DFT results

When a C atom (bonded to H, C and N; one of 2 alike) of intact adsorbed imidazole on SiO2 (amorphous, dried, strained and exposed Si, free OH: 1.4/nm²) (coverage 0.69 × 10¹⁴ cm⁻²) is calculated with HSE06 ΔSCF on r²SCAN+rVV10 geometries (remark: not checked against measurements; one small patch, and a learned potential made the glass; the surface is metastable, as it has a lower form), the core-level C 1s binding-energy shift (relative to C bonded to H, C and N in gaseous imidazole, a mean over 2 such atoms) is 1.62 eV.